First-principles data

- Ag2SrSiSe4 (I222): HSE06 with spin-orbit coupling offset of the lowest direct bandgap above the fundamental bandgap (HSE06 hybrid functional with spin–orbit interaction) 0.37 eV, HSE06 band gap reduction due to spin-orbit coupling 0.00 eV
- Zn2HgTe3 (Cc): HSE06 with spin-orbit coupling offset of the lowest direct bandgap above the fundamental bandgap (HSE06 hybrid functional with spin–orbit interaction) 0.00 eV, HSE06 band gap reduction due to spin-orbit coupling 0.30 eV